Computed values

Q: What does SOGGA give for SnSbAsO6 in P312?
A: The elastic Debye temperature is 405.4 K.

Q: What does PBEsol give for tetragonal InAl2P3 in No. 119 (under uniaxial strain of +3% in the [001] direction, other dimensions fixed)?
A: The calculated smallest direct gap is 1.716 eV.